Sc3CoPd2Ag3Zn3 (Imm2)
functional: HSE12s
density of states N(E) averaged over approximately E_F ± 0.4 eV: 0.438 states/eV per atom
near-E_F spin polarization: 0.92 %
largest local magnetic moment (spin contribution): 2.011 μB
energy of mixing ΔE_mix (reference states: ScPdAgZn and ScCoAgZn, both in space group F-43m): -2.025 meV/atom

VIr3Al2 (P4/mmm, tetragonal)
functional: HSE06
density of states N(E) averaged over approximately E_F ± 0.4 eV: 0.321 states/eV per atom
highest phonon frequency at q = 0 for the cell used in the calculation: 410.3 1/cm

WRh2Cu (Fmmm, orthorhombic)
functional: optB88-vdW
density of states N(E) averaged over approximately E_F ± 0.4 eV: 0.510 states/eV per atom

BaCaAg4Sn4 (Cmmm, orthorhombic)
functional: WC
density of states N(E) averaged over approximately E_F ± 0.4 eV: 0.372 states/eV per atom

V2Ru2PtAu3 (Fmmm, orthorhombic)
functional: PBEsol
density of states N(E) averaged over approximately E_F ± 0.4 eV: 0.856 states/eV per atom
near-E_F spin polarization: 53.36 %
G_VRH: 106.2 GPa
VRH Young's modulus: 277.1 GPa
highest phonon frequency at q = 0 for the cell used in the calculation: 236.3 1/cm
largest local magnetic moment (spin contribution): 1.144 μB

CaZnSi (Cmcm)
functional: vdW-DF3-opt1
density of states N(E) averaged over approximately E_F ± 0.4 eV: 0.289 states/eV per atom

BaCoIrCu (Cm, monoclinic)
functional: PBEsol
density of states N(E) averaged over approximately E_F ± 0.4 eV: 0.700 states/eV per atom
near-E_F spin polarization: -25.70 %
highest phonon frequency at q = 0 for the cell used in the calculation: 283.9 1/cm
largest local magnetic moment (spin contribution): 1.150 μB
energy of mixing ΔE_mix (reference states: BaIr2Cu and BaCo2Cu, both in space group R3m): -39.71 meV/atom

V2RhPt (P4/mmm, tetragonal)
functional: r2SCAN
density of states N(E) averaged over approximately E_F ± 0.4 eV: 0.842 states/eV per atom

V3Zn6Al2Ga (C2/m), -2.25% biaxial strain in the (001) plane, other dimensions held
functional: r²SCAN+SOC
density of states N(E) averaged over approximately E_F ± 0.4 eV: 0.312 states/eV per atom
strain energy: 15.35 meV/atom
⟨σ_∥⟩ (tension positive): -8.510 GPa

NiCu3 (C2/m, monoclinic)
functional: HSE06
density of states N(E) averaged over approximately E_F ± 0.4 eV: 0.278 states/eV per atom
largest local magnetic moment (spin contribution): 0.913 μB

ruthenium monosilicide (Pnma, orthorhombic)
functional: MS-B86bl
density of states N(E) averaged over approximately E_F ± 0.4 eV: 0.625 states/eV per atom

Ti4WV3C4 (R3m, rhombohedral)
functional: PBEsol
density of states N(E) averaged over approximately E_F ± 0.4 eV: 0.846 states/eV per atom

Zr2TiVAs2 (Immm, orthorhombic)
functional: SCAN+rVV10
density of states N(E) averaged over approximately E_F ± 0.4 eV: 0.463 states/eV per atom

CuPdAu7 (P312, trigonal)
functional: MS1
density of states N(E) averaged over approximately E_F ± 0.4 eV: 0.318 states/eV per atom

Ga2SbBi (I-42d, tetragonal)
functional: r²SCAN+D4
density of states N(E) averaged over approximately E_F ± 0.4 eV: 0.043 states/eV per atom

Hg5MnSe2Te4 (P3m1, trigonal)
functional: LDA
remark: not the ground state
density of states N(E) averaged over approximately E_F ± 0.4 eV: 0.092 states/eV per atom
near-E_F spin polarization: -0.44 %
largest local magnetic moment (spin contribution): 4.644 μB